Simulation summary

formula & case & method & remark & defect level E(+1/0) − E$_v$, hydrostatic strain with ΔV/V₀ = -1.5% [eV] & defect level E(+1/0) − E$_v$, hydrostatic strain with ΔV/V₀ = +1.5% [eV] & (+1/0) charge transition level above the VBM at -2% biaxial strain in the (001) plane [eV] & (+1/0) charge transition level above the VBM at +2% biaxial strain in the (001) plane [eV] & (+1/0) charge transition level above the VBM at -1% strain under uniaxial stress along [100] [eV] & (+1/0) charge transition level above the VBM at +1% strain under uniaxial stress along [100] [eV] \\
\hline
monoclinic HfO$_2$ & C at the O position paired with a Li interstitial defect (C$_{\mathrm{O}}$–Li$_{\mathrm{i}}$), most stable geometry for each charge state & HSE06 & the supercell may bias an open shell's anisotropy; not checked against measurements & 2.610 & 2.711 & 2.877 & 2.472 & 2.748 & 2.553 \\